Simulation summary

Within transition-state theory on ωB97M-V//r2SCAN+rVV10, the reaction O-H* + Mo(C6H6)2 → O-Mo(C6H6)(C6H6·H)* on amorphous SiO2 with 4.1 OH per 100 Å² of surface (1.45 nm² cell, gas at 10 Pa) (remark: r2SCAN+rVV10 missed its lab check on sticking probabilities; a lower path may exist; one patch of a glass that a learned potential made; the slab has a lower form) is found to have a Arrhenius activation energy of the reaction from the adsorbed state (250 °C) of 1.07 eV, a log10 of the rate constant of the reaction from the adsorbed state in s⁻¹ (250 °C) of 2.0 and a log10 of the reverse rate constant in s⁻¹ (250 °C) of 5.0.